First-principles data

When a surface Ta atom (bonded to H and 5 N; 0.6 Å below the adsorbate-free surface's top heavy atom; one of 2 alike) beside intact adsorbed SiH4 on bare cubic TaN(100), distorted (coverage 0.65 per nm²) is calculated with PBEsol ΔSCF on r2SCAN+rVV10 geometries (remark: its lab check passed, but had no case like this; the thin slab distorts; the surface is metastable, as it has a lower form; the slab is probably too thin, so it may be 0.4 eV off; its calibration, in a metal, may not carry over; at best metastable, as a reacted form is lower), the Ta 4f7/2 core-electron binding energy (CEBE) from E_F on a scale anchored to one measured line is 23.62 eV.